Crystal  System  Method  Remark  Result
hcp-Ru STGB (10$\bar{1}$3)[1$\bar{2}$10] with Zr solute  A = 0.67 nm² per solute  r2SCAN  not checked against measurements; the host has moments that may be an artifact  surface segregation energy from a substitutional site in bulk Ru, solute at its most stable site on either fracture surface (negative if bound) -1.64 eV
Ge dopant at the coincident-lattice interphase boundary between Ru(0001) and body-centred cubic Ta(110)  1 solute per 0.76 nm², 6:5 surface unit cell match, twist angle 19.5°, Ta strain 0.2% and -1.8%  r2SCAN  not checked against measurements; an idealized interface, with no sites tried inside the Ta; the conductor would break within itself first  energy of segregation to the free tantalum fracture surface from substitutional solution in bulk ruthenium (negative when exothermic) -1.16 eV